{"formula": "InGaZnO4 (R3m) containing 3.1×10²¹ cm⁻³ of Ti_Zn defects (25% of Zn sites)", "case": "crystal with Ga and Zn in separate layers, periodic array of neutral dopants, at the undoped r2SCAN lattice, site symmetry m, no spin-orbit coupling", "xc": "TASK on r²SCAN geometries", "remark": "not checked against measurements; another form is close in energy, and other methods may prefer it; dopant states pin the Fermi level, so the carrier count is an estimate; the valence band edge is ill-defined", "average position of the lowest majority-spin Ti d state in the conduction band above E_VBM [eV]": 3.66, "bottom of the lowest majority-spin Ti d level in the conduction band, above the valence band edge [eV]": 3.55, "top of the lowest Ti d level in the majority-spin channel of the conduction band above the valence band maximum [eV]": 3.76, "occupancy f of the lowest Ti-d level in the CB (majority spin) [%]": 100, "Ti weight of the lowest majority-spin Ti d level in the conduction band [%]": 83}